Calculated properties

Task: estimate the r2SCAN+rVV10 result for one Sc atom on free-standing monolayer h-BN with a six-atom hole (one ring) whose 6 rim atoms each carry one H (where it lands).
Answer: Bader charge of Sc 0.81 e, local magnetic moment on the Sc atom from Hirshfeld partitioning 0.97 μB, net spin moment 1 μB, shortest Sc–H interatomic distance 2.06 angstrom, shortest Sc–N interatomic distance 2.29 angstrom and shortest Sc–B interatomic distance 2.38 angstrom

Q: What does r2SCAN meta-GGA give for cleavage through a sheet of Sc on Al sites in the (10-10) plane of AlN (space group P63mc) (wurtzite structure, 1.62 Sc per nm² or 1 per 4 primitive cells of the plane, neutral cell, cut between atomic planes 1.79 Å apart, with Al and N outermost on both sides, with Sc in the crystal before cleaving)?
A: The Bader charge on Sc is 1.87 e, the d$_{min}$(Sc-N) is 2.04 angstrom and the out-of-plane expansion at the sheet is 0.07 angstrom.

Task: estimate the r2SCAN meta-GGA result for Sc solute atom at an In lattice site, coherent TB on (111), in indium arsenide (space group F-43m) (a rotation twin, charge 0).
Answer: Q$_{Bader}$(Sc), site nearest the fault plane 1.69 e, shortest interatomic distance from Sc at the site adjacent to the fault plane (closest site) 2.63 angstrom, net atomic charge of Sc from Bader analysis, far from the fault 1.69 e, nearest-neighbor distance of Sc far from the fault 2.633 angstrom and relaxation volume far from the fault 0.1 Å^3

Q: What does r2SCAN meta-GGA give for a complex of a missing scandium atom and a missing oxygen atom (v$_\text{Sc}$–v$_\text{O}$) in C-type scandium oxide (charge -1, on the Sc site with 6 O at 2.08 to 2.16 Å)?
A: The Bader charge on a single Sc atom at 4.0 Å from the defect centre is 2.07 e and the Bader charge on a single Sc atom at 4.1 Å from the defect centre is 2.07 e.

Task: estimate the r2SCAN+rVV10 result for a single Sc atom on unsupported graphene with a 5-7-7-5 Stone-Wales defect (where it lands).
Answer: Bader charge of Sc 1.44 e, local magnetic moment on the Sc atom from Hirshfeld partitioning 0.50 μB, net spin moment 1 μB and shortest Sc–C interatomic distance 2.15 angstrom

Task: estimate the r2SCAN meta-GGA result for an extra Sc atom in amorphous InGaZnO4 (charge +3, mean over cells) (remark: a learned potential made the glass).
Answer: Bader charge of scandium (Sc) at the beginning of the diffusion hop 2.12 e, net spin moment at the start of migration 0 μB, nearest-neighbor distance of Sc in the initial state of migration 2.02 angstrom and initial-state strain energy of the glass matrix for migration 5.41 eV